Computed values

r²SCAN predicts that monoclinic La13Gd3O24 [C2] (at T = 300 K) has a third-order anharmonic force in classically sampled thermal configurations as a percent of the harmonic force of 15, a percentage of the inverse lifetime of heat-carrying phonons due to four-phonon collisions of 3 and a percentage of lattice thermal conductivity from wave-like tunnelling of 10. r²SCAN gives tetragonal ZnGaAlS4 [I-4] (at T = 300 K) a third-order anharmonic force in classically sampled thermal configurations as a percent of the harmonic force of 17, a percentage of the inverse lifetime of heat-carrying phonons due to four-phonon collisions of 7 and a percentage of lattice thermal conductivity from wave-like tunnelling of 0.00.